DFT results

r2SCAN molecular dynamics gives the recoil ejection of Br from the surface of H-passivated Si(100)-2×1 (one H on every dimer atom) after H-to-Br exchange at an areal density of 0.8 nm⁻² (kick along the outward normal to the Br atom, which has 1 Br-Si bond to the surface and is outermost, 1.18 nm² cell at 0 K, one trajectory after a recoil of 4.922 eV) a normal translational energy E_n of Br at time 16.19 fs of 4.12 eV, a normal translational energy E_n of Br at time 33.79 fs of 3.00 eV, a normal translational energy E_n of Br at time 53.59 fs of 2.03 eV, a normal translational energy E_n of Br at time 77.79 fs of 1.25 eV and a normal translational energy E_n of Br at time 110.79 fs of 0.81 eV.